DFT results

PbTcO4F (C2/m) / r2SCAN+rVV10 shifted to the HSE06 gap / refractive index at 589 nm for light polarized along b 2.06 / n(589 nm) at 28° from the a axis 2.07 / refractive index (589 nm, 13° from c) 2.12
CsYO2 (P6_3/mmc) / r2SCAN shifted to the HSE06 gap / ordinary-ray index of refraction at a wavelength of 589 nm 1.96 / RI at 589 nm (along c) 1.92
Ba2TiS4 (P2_1/m) / r2SCAN+rVV10 shifted to the HSE06 gap / refractive index (589 nm, 30° from c) 2.42 / n(589 nm) at 10° from the a axis 2.43 / refractive index at 589 nm for light polarized along b 2.44
LiFeSe4O10 (Pnc2) / r2SCAN+U shifted to the HSE06 gap / refractive index at 589 nm for light polarized along a 2.06 / refractive index at 589 nm for light polarized along b 2.11 / RI at 589 nm (along c) 2.16